| formula | symmetry | system | functional | E_form [eV/atom] | observed |
|---|---|---|---|---|---|
| CoCuBa2N2 | Cmcm | - | DFT-r2SCAN | -0.5 | - |
| CrMnZnTe3 | R3m | - | r2SCAN+rVV10 | -0.4 | - |
| MoSc2N4 | Imma | - | DFT-r2SCAN | -1.4 | - |
| BiNaO2 | R-3m | - | r2SCAN+rVV10 | -1.4 | - |
| Al3MnGe | P1 | - | DFT-r2SCAN | 0.0 | - |
| Fe2TaAs3 | Amm2 | - | r2SCAN+rVV10 | -0.2 | - |
| BeO (beryllium oxide) | Pbca | - | DFT-r2SCAN | -3.0 | BeO (bromellite, P63mc): formation enthalpy -145.7 kcal/mol |
| CdK6P2Te | R-3m | - | DFT-r2SCAN | -0.7 | - |
| SrMnO2 | Pna21 | - | DFT-r2SCAN | -2.4 | - |
| Au2PtO5 | P-1 | - | DFT-r2SCAN | -0.2 | - |
| NbC | P63/mmc | no spin | DFT-r2SCAN | -0.6 | NbC (NaCl type, Fm-3m): formation enthalpy -33 kcal/mol (298 K) |
| Al2IrO6 | P321 | - | DFT-r2SCAN | -2.1 | - |
| Y2TiO3(O2)2 | P212121 | - | r2SCAN+rVV10 | -2.9 | - |
| Sc2SnSe5 | Cm | - | r2SCAN+rVV10 | -1.3 | - |
| WTiTh2N6 | R3 | - | DFT-r2SCAN | -1.5 | - |
| In2Zn2Se5 | C2 | - | r2SCAN+rVV10 | -0.8 | - |
| Sn2PdNb2 | Pnma | - | DFT-r2SCAN | -0.2 | - |
| CaSi2Sb | P2_1 | - | DFT-r2SCAN | -0.3 | - |
| PdMn4Nb5 | C2 | - | DFT-r2SCAN | -0.1 | - |
| LiNbCrB6 | P63/mmc | - | DFT-r2SCAN | -0.5 | - |
| Ir2MnO5 | Cc | - | r2SCAN+U | -1.2 | - |
| NbMg2N3 | Cmc2_1 | - | DFT-r2SCAN | -1.2 | - |
| TaCuBa2Te5 | P-1 | - | DFT-r2SCAN | -1.0 | - |
| FeCuTmBaO5 | P4mm | - | r2SCAN+U | -2.5 | - |